DFT results

When a substrate-free Hf<sub>0.5</sub>Zr<sub>0.5</sub>O<sub>2</sub> film with a thickness of 8 cation layers, cut parallel to the (101) plane of the polar Pca21 crystal (spontaneous polarization along c, Hf/Zr/Hf/Zr plane sequence, top and bottom surfaces each with 3 NH<sub>3</sub> added per 37 Å²) is calculated with r2SCAN+rVV10 (remark: not checked against measurements; it may have no barrier to the lower form; only metastable), the d_1,2 (cation layers numbered from the P+ surface) is 1.522 Å, the d_2,3 (cation layers numbered from the P+ surface) is 1.932 Å, the d_3,4 (cation layers numbered from the P+ surface) is 1.799 Å, the d_4,5 (cation layers numbered from the P+ surface) is 1.837 Å, the d_5,6 (cation layers numbered from the P+ surface) is 1.852 Å and the d_6,7 (cation layers numbered from the P+ surface) is 1.900 Å.